Calculations on a (1 0 1) slab of tetragonal TaZr2Ge2 in P4/mbm (9.9 Å thick) with HSE06 yield an electron work function of 3.82 eV.

Calculations on a (1 0 0) slab of tetragonal SnIr2U2 in P4/mbm (11.4 Å thick) with LDA yield an electron work function of 3.49 eV.

Calculations on a thin (101)-oriented layer of AgScAs2 (thickness ≈ 11 Å, indices referred to the ordered cell, Li substituted for the outermost Ag) with PBEsol yield an electron work function of 3.17 eV.

With PBEsol, we obtain for a (10-10) slab of hexagonal Ga2VZr6 in P-62m (6.5 Å thick) an electron work function of 3.67 eV.

With PBEsol, we obtain for a thin (110)-oriented layer of GaAuZr (~13 Å thick, outermost Ga replaced by In) an electron work function of 4.15 eV.

With HSEsol+SOC, we obtain for a thin (100)-oriented layer of Au5Ni (t_film ≈ 13 Å, surface ∥ parent {100}_tet) (remark: doubtful) an electron work function of 5.20 eV.

With PBEsol, we obtain for the (010) surface of La3Al2Sn2 in Immm (11.4 Å film) an electron work function of 3.45 eV.

With PBEsol, we obtain for the (110) surface of Pt2Ni8Ga in C2/m (6.9 Å film) an electron work function of 4.95 eV.

With HSE06, we obtain for a (1 1 0) slab of tetragonal Ni4TiMg3 in P4/mmm (4.2 Å thick) an electron work function of 3.57 eV.

Calculations on the (100) surface of Pd8Au2Te in C2/m (6.9 Å film) with r2SCAN+SOC yield an electron work function of 5.01 eV.

With r²SCAN, we obtain for the (100) surface of ScPdAuAg in I-4m2 (4.0 Å film) an electron work function of 4.42 eV.

Calculations on a (10-10) slab of rhombohedral Cu5Rh in R32 (7.6 Å thick) with GAM yield an electron work function of 4.29 eV.